Computed values

* Ta₃AlC₂ MAX phase: r²SCAN heat of formation -0.65 eV/atom
* Ag5 In1 Zn4 (space group P4/mmm, no. 123): r²SCAN heat of formation -0.02 eV/atom